DFT results

With MACE-MPA-0 (machine-learned potential), we obtain for lanthanum lutetium oxide (P63/mmc) a G_VRH of 53.88 GPa, a VRH-averaged elastic modulus E of 141.3 GPa, an elastic stiffness constant C11 of 198.8 GPa, an elastic stiffness constant C12 of 110.2 GPa, an elastic stiffness constant C13 of 76.43 GPa and an elastic stiffness constant C33 of 203.2 GPa.
With r2SCAN, we obtain for silver indium ditelluride (I-42d) a G_VRH of 14.30 GPa, a VRH-averaged elastic modulus E of 38.71 GPa, an elastic stiffness constant C11 of 56.72 GPa, an elastic stiffness constant C12 of 39.11 GPa and an elastic stiffness constant C13 of 38.10 GPa.
With PET-OMAD-S+D3(BJ) (machine-learned potential), we obtain for Sn3GeO8 (R-3) a G_VRH of 112.8 GPa, a VRH-averaged elastic modulus E of 289.1 GPa, an elastic stiffness constant C11 of 388.6 GPa, an elastic stiffness constant C12 of 161.0 GPa, an elastic stiffness constant C13 of 116.8 GPa and an elastic stiffness constant C33 of 414.7 GPa.
With SevenNet-0 (machine-learned potential), we obtain for Zr4InAlC2 (P-6m2) a G_VRH of 43.45 GPa, a VRH-averaged elastic modulus E of 116.2 GPa, an elastic stiffness constant C11 of 171.9 GPa, an elastic stiffness constant C12 of 84.69 GPa, an elastic stiffness constant C13 of 94.31 GPa and an elastic stiffness constant C33 of 184.1 GPa.
Calculations on antiperovskite Co3ZnC with SevenNet-0 (machine-learned potential) yield a G_VRH of 77.89 GPa, a VRH-averaged elastic modulus E of 207.4 GPa, an elastic stiffness constant C11 of 325.4 GPa, an elastic stiffness constant C12 of 145.6 GPa, an elastic stiffness constant C44 of 70.75 GPa and a Poisson's ratio (Voigt–Reuss–Hill average) of 0.332.
With GFN1-xTB (tight binding), we obtain for elemental ruthenium (Fm-3m) a G_VRH of 149.5 GPa, a VRH-averaged elastic modulus E of 363.4 GPa, an energy relative to hcp of 28.96 meV per atom, a Poisson's ratio (Voigt–Reuss–Hill average) of 0.215, an aggregate compressional wave velocity V_P of 5.877 km s⁻¹ and a transverse sound velocity v_t of the polycrystalline aggregate of 3.540 km s⁻¹. As measured, Ru (P63/mmc) has a Young's modulus of 410 GPa (polycrystal, as cast) and a longitudinal speed of sound of 6530 m/s, or 6.53 km/s. As measured, Ru (hcp, P63/mmc) has a shear modulus of 173 GPa, a Poisson's ratio of 0.251 and a transverse speed of sound of 3740 m/s.
With MACE-MPA-0+D3(BJ) (machine-learned potential), we obtain for BaSrHfTiO6 (Pmmm) a G_VRH of 102.3 GPa and a VRH-averaged elastic modulus E of 256.2 GPa.
With PET-MAD-S 1.6 (machine-learned potential), we obtain for TaNbN2 (P-6) a G_VRH of 167.1 GPa, a VRH-averaged elastic modulus E of 414.2 GPa, an elastic stiffness constant C11 of 466.9 GPa, an elastic stiffness constant C12 of 205.8 GPa, an elastic stiffness constant C13 of 115.0 GPa and an elastic stiffness constant C33 of 583.7 GPa.